DFT results

We ran EV93 on caesium calcium iodide (CsCaI₃) [#167] (remark: doubtful) and found that its hole mass (harmonic mean over directions) is 1.767 m_e. We ran r2SCAN+SOC on a neutral Ag interstitial in Ca2AgZn5 [P21/m] (32-atom cell) and found that its density of states within about 0.4 eV of the Fermi level is 0.436 states/eV per atom. We ran HSE06 on the (100) face of tantalum niobium germanide TaNb₂Ge₂ [#127] (3.4-Å-thick slab) (remark: doubtful: it includes the strain energy of another functional's geometry) and found that its surface energy is 2.55 J/m2. When substitutional Lu on the Pd site (Lu(Pd)) in pyrite-type palladium dinitride [#205] (1 out of 8) is calculated with HSE06, the calculated gap between filled and empty levels is 0.000 eV.